DFT results

* Co3RhFe2Ga2 (space group Fmmm, #69): HSE06 calculated band gap 0.00 eV
* Fe3Ge (space group Pm-3m, #221), under biaxial strain of -1.6% in the (001) plane: HSE06 calculated band gap 0.00 eV
* RuPt (space group P-6m2, #187): HSE06 calculated band gap 0.00 eV
* W3Ta2C5 (space group P-6m2, #187): HSE06 calculated band gap 0.00 eV